## Si-O bond rupture in the Si(C6H5)(OH)2-OSiH3 model cluster by HF2⁻(aq), representing a low-k film or a silane monolayer, explicit solvation by 3 further H2O, 1 mol dm⁻³ etchant, by an associative mechanism
PBE0-D3(BJ)/SMD//B3LYP-D4 results
remark: this method missed its lab check
Gibbs free energy of the reactant complex relative to the separated reactants at 25 °C: 6.3 kJ/mol
first transition-state free energy referenced to the reactants at infinite separation (silicon–fluorine bond formation, 25 °C): 50.7 kJ/mol
relative free energy ΔG of the adduct IM1 at 25 °C (separated reactants taken as zero): 37.4 kJ/mol
relative free energy at 25 °C of the adduct formed as the second intermediate, with the sum of the isolated reactants set to zero: 42.9 kJ/mol
Gibbs free energy change from the isolated reactants to transition state 3 (silicon–oxygen bond scission) at 25 °C: 48.8 kJ/mol
ΔG of the product complex vs. separated reactants (25 °C): 2.5 kJ/mol

## Si–N bond cleavage by aqueous HF2⁻ in the silicon nitride cluster model Si(OH)3-NH2, explicit solvation by 4 further H2O, 1 mol dm⁻³ etchant, by an associative mechanism
DLPNO-CCSD(T)/CBS//B3LYP-D4 plus ωB97M-V/SMD solvation results
remark: this method missed its lab check
Gibbs free energy of the reactant complex relative to the separated reactants at 25 °C: 7.9 kJ/mol
first transition-state free energy referenced to the reactants at infinite separation (silicon–fluorine bond formation, 25 °C): 31.8 kJ/mol
Gibbs energy of the addition intermediate at 25 °C measured from the isolated reactants: -31.3 kJ/mol
free energy of the second transition state (Si–N bond breaking) relative to the isolated reactants at 25 °C: -15.0 kJ/mol
ΔG of the product complex vs. separated reactants (25 °C): -32.2 kJ/mol

## Si-N bond breaking by H2O (H2SO4-assisted, aqueous, Si3N4 cluster model Si(OH)3-NHSiH3), 3 more waters included explicitly, 1 mol dm⁻³ etchant with its components already associated, proceeds associatively
LC-ωPBE-D3(BJ)/SMD//B3LYP-D4 results
remark: this method missed its lab check
Gibbs free energy of the reactant complex relative to the separated reactants at 25 °C: 5.0 kJ/mol

## Si-O hydrolysis step in acidic wet etching of low-k OSG (modeled by the Si(CH3)(OH)2-OSiH3 cluster) with aqueous H3O⁺, 1 explicit waters beyond the reactants, c(etchant) = 1 mol/L, associative
DLPNO-CCSD(T)/CBS//B3LYP-D4 plus ωB97M-V/SMD solvation results
remark: this method missed its lab check; with so few waters the separated reactants lie too high, so the etchant seems too reactive
Gibbs free energy of the reactant complex relative to the separated reactants at 25 °C: 22.6 kJ/mol
Gibbs energy of activation for TS1 measured from the separated reactants (Si-O formation and H transfer, 25 °C): 77.1 kJ/mol
Gibbs energy of the addition intermediate at 25 °C measured from the isolated reactants: 75.7 kJ/mol
G_rel of transition state 2 (H transfer and Si–O bond rupture, 25 °C, zero at the isolated reactants): 81.3 kJ/mol
ΔG of the product complex vs. separated reactants (25 °C): 43.1 kJ/mol

## Hf-N scission by HCl at an oxidized Hf nitride surface (aqueous, cluster model HfF3-NH2), extra explicit H2O: 3, etchant: 1 mol/L, preassociated, pathway: metal binds incoming ligand first
ωB97M-V/SMD//B3LYP-D4 results
remark: this method missed its lab check; includes the metal's uptake of water; the metal may hold too few waters
Gibbs free energy of the reactant complex relative to the separated reactants at 25 °C: -180.5 kJ/mol
first transition-state free energy referenced to the reactants at infinite separation (hafnium–chlorine bond formation, 25 °C): -154.1 kJ/mol
free energy at 25 °C of the intermediate with the bond unbroken and a new non-aqua ligand on the metal centre, relative to the isolated reactants: -181.1 kJ/mol
G_rel of transition state 2 (H transfer and Hf–N bond rupture, 25 °C, zero at the isolated reactants): -139.9 kJ/mol
ΔG of the product complex vs. separated reactants (25 °C): -193.7 kJ/mol

## aqueous Ge(OH)3-OGe(OH)3 + HF2⁻ reaction (Ge–O cleavage, GeO2 cluster model), explicit solvation by 6 further H2O, 1 mol dm⁻³ etchant, by an associative mechanism
r2SCAN-D4/SMD//B3LYP-D4 results
remark: this method missed its lab check
Gibbs free energy of the reactant complex relative to the separated reactants at 25 °C: -4.6 kJ/mol
first transition-state free energy referenced to the reactants at infinite separation (germanium–fluorine bond formation, 25 °C): 8.6 kJ/mol
relative free energy ΔG of the adduct IM1 at 25 °C (separated reactants taken as zero): -9.2 kJ/mol
relative Gibbs energy of TS2 (hydrogen transfer, 25 °C, separated reactants as zero): -2.3 kJ/mol
relative free energy at 25 °C of the adduct formed as the second intermediate, with the sum of the isolated reactants set to zero: 2.0 kJ/mol
ΔG of the product complex vs. separated reactants (25 °C): -30.5 kJ/mol

## wet-etch scission of the Si-N bond in the silicon-rich nitride cluster Si(SiH3)2(NH2)-NHSiH3 by HF2⁻, explicit solvation by 3 further H2O, 1 mol dm⁻³ etchant, by an associative mechanism
PBE0-D3(BJ)/SMD//B3LYP-D4 results
remark: this method missed its lab check
Gibbs free energy of the reactant complex relative to the separated reactants at 25 °C: 23.6 kJ/mol
relative free energy ΔG of the adduct IM1 at 25 °C (separated reactants taken as zero): -15.5 kJ/mol
free energy of the second transition state (formation of the Si–F bond) relative to the isolated reactants at 25 °C: 42.7 kJ/mol
relative free energy at 25 °C of the adduct formed as the second intermediate, with the sum of the isolated reactants set to zero: 8.8 kJ/mol
Gibbs free energy of the third intermediate (adduct) relative to the separated reactants at 25 °C: 16.7 kJ/mol
free energy of the H-transfer transition state TS4 relative to the isolated reactants at 25 °C: 31.3 kJ/mol

## aqueous reaction of the HF2⁻ ion with GeF3-NH2 (a model cluster for the oxidised surface of germanium nitride) that breaks the Ge–N bond, explicit solvation by 3 further H2O, 1 mol dm⁻³ etchant, by an associative mechanism
ωB97M-V/C-PCM//B3LYP-D4 results
remark: this method missed its lab check
Gibbs free energy of the reactant complex relative to the separated reactants at 25 °C: 35.9 kJ/mol
relative free energy ΔG of the adduct IM1 at 25 °C (separated reactants taken as zero): -18.1 kJ/mol
free energy of the second transition state (2 hydrogen transfers) with respect to the isolated reactants at 25 °C: -13.7 kJ/mol
relative free energy at 25 °C of the adduct formed as the second intermediate, with the sum of the isolated reactants set to zero: -23.7 kJ/mol
Gibbs free energy of TS3 (3 H transfers) relative to the separated reactants at 25 °C: -19.5 kJ/mol
Gibbs free energy of the third intermediate (adduct) relative to the separated reactants at 25 °C: -52.0 kJ/mol